Calculated properties

Within r2SCAN, rhombohedral Bi3CsO5 (No. 160) is found to have an atomic volume of 32.1 A^3/atom.
tetragonal HgK2SiS4 (No. 82) (gap: HSE06, wavelength: 1064, thickness: 500) was studied in PBE, where its calculated Kane energy at the minimum direct band gap equals 1.12 eV.